According to r2SCAN+rVV10, the band of the skeletal bend at Ge bonded to three Ge and N (mixed with the motion of the slab's own bonds; torsion of CH3 bonded to N; one mode per cell) at the reacting site after the step SiMe3(NMe2) → SiMe3* + NMe2* on clean Ge(100)-p(2×2) with buckled dimers (cell covering 1.3 square nanometres) (remark: the product may have lower forms) has a share of the assigned vibration in the band of 29 %.
According to r2SCAN+rVV10, the band of the rock of CH3 bonded to Si (mixed with the antisymmetric Si-C stretch of CH3 bonded to Si; the 3rd highest in wavenumber of 3 such; one mode per cell) at the reacting site after the step N-H* + SiMe3(NMe2) → N-SiMe3* + HNMe2 on saturated AlN(10-10) with one Al–NH2 bond per topmost Al and one N–H bond per topmost N (cell covering 0.9 square nanometres) (remark: the product may have lower forms) has a share of the assigned vibration in the band of 67 %.
According to r2SCAN+rVV10, the band of the antisymmetric Si-C stretch of CH3 bonded to Si (mixed with the rock of CH3 bonded to Si; 2 modes per cell) at the reacting site after the step Si-H* + SiMe3(NMe2) → Si-SiMe3* + HNMe2 on H-passivated 4H-SiC(0001) with one H per top-layer Si atom (cell covering 1.0 square nanometres) (remark: the product may have lower forms) has a share of the assigned vibration in the band of 74 %.
At the r2SCAN+rVV10 level, the band of the Hf-O stretch of OH bonded to Hf and Mo (mixed with the skeletal bend at Mo bonded to Cl and four O; Hf-O stretch of O bonded to Hf and Mo; one mode per cell) at the reacting site after the step O-H* + MoO2Cl2 → O-MoO2Cl* + HCl on amorphous HfO2 with 6.7 OH/nm² (cell covering 1.2 square nanometres) (remark: one small patch, and a learned potential made the glass; the product may have lower forms; less sure, as it couples to atoms that were held) shows a share of the assigned vibration in the band of 50 %.
At the r2SCAN+rVV10 level, the band of the bend of OH bonded to Ga and Mo (mixed with the Mo-Cl stretch of Cl bonded to Mo; the lower in wavenumber of 2 such; one mode per cell) at the reacting site after the step O-H* + MoO2Cl2 → O-MoO2Cl* + HCl on amorphous InGaZnO4 with 6.9 OH/nm² (cell covering 1.2 square nanometres) (remark: one small patch, and a learned potential made the glass; the product may have lower forms; less sure, as it couples to atoms that were held) shows a share of the assigned vibration in the band of 37 %.
At the r2SCAN+rVV10 level, the band of the bend of OH bonded to Si (mixed with the Si-O stretch of OH bonded to Si; motion of the slab's own bonds; the higher in wavenumber of 2 such; one mode per cell) at the reacting site after the step O-H* + HfCl4 → O-HfCl3* + HCl on amorphous SiO2 with 4.1 OH/nm² (cell covering 1.5 square nanometres) (remark: one small patch, and a learned potential made the glass; the product may have lower forms) shows a share of the assigned vibration in the band of 45 %.
According to r2SCAN+rVV10, the band of the Zr-O stretch of OH bonded to Zr (one mode per cell) at the reacting site after the step O-HfCl3* + H2O → O-HfCl2(OH)* + HCl (earlier: HfCl4 binds at O-H and loses Cl as HCl) on hydroxylated m-ZrO2(-111) (4.5 μ-OH per nm²) (cell covering 1.3 square nanometres) (remark: the product may have lower forms; less sure, as it couples to atoms that were held) has a share of the assigned vibration in the band of 68 %.
At the r2SCAN+rVV10 level, the band of the torsion of CH3 bonded to Si (mixed with the skeletal bend at OH bonded to two Al; skeletal bend at Al bonded to six O; 4 modes per cell) at the reacting site before the step O-SiMe3* + Al2Me6 → O-Al2Me5* + SiMe4 (earlier: SiMe3(NMe2) binds at O-H and loses NMe2 as HNMe2) on hydroxylated alpha-Al2O3 (0001) carrying 15.3 × 10¹⁴ bridging OH/cm² (cell covering 1.4 square nanometres) (remark: less sure, as it couples to atoms that were held) shows a share of the assigned vibration in the band of 47 %.
At the r2SCAN+rVV10 level, the band of the rock of CH3 bonded to Si (mixed with the antisymmetric Si-C stretch of CH3 bonded to Si; the 2nd highest in wavenumber of 3 such; 2 modes per cell) at the reacting site after the step O-H* + SiMe3(NMe2) → O-SiMe3* + HNMe2 on TiN(111):O (full layer at next-N sites) with H on 1 in 3 O (cell covering 0.9 square nanometres) (remark: an idealized termination; the product may have lower forms) shows a share of the assigned vibration in the band of 57 %.
At the r2SCAN+rVV10 level, the band of the rock of CH3 bonded to C (mixed with the twist of CH2 bonded to C and two Rh; the 3rd highest in wavenumber of 3 such; one mode per cell) at the reacting site before the step Et* + H* → C2H6 (earlier: C2H6 dissociates at a bond to H) on bare rhodium (111) substrate (cell covering 1.0 square nanometres) shows a share of the assigned vibration in the band of 47 %.
At the r2SCAN+rVV10 level, the band of the symmetric stretch of H bonded to Mo and Si (mixed with the antisymmetric stretch of H bonded to Mo and Si; 4 modes per cell) at the reacting site after the step Si2H6 → SiH3* + SiH3* on bare molybdenum (110) substrate (cell covering 1.1 square nanometres) (remark: the product may have lower forms) shows a share of the assigned vibration in the band of 66 %.
At the r2SCAN+rVV10 level, the band of the bend of SiH bonded to Ge and two Si (mixed with the bend of SiH bonded to three Si; 2 modes per cell) at the reacting site after the step SiHCl3(g) → SiHCl2* + Cl* (at two bonded surface atoms (bare Ge and bare Ge)) on otherwise H-passivated (110) surface of Si (cell covering 1.3 square nanometres) (remark: the product may have lower forms) shows a share of the assigned vibration in the band of 79 %.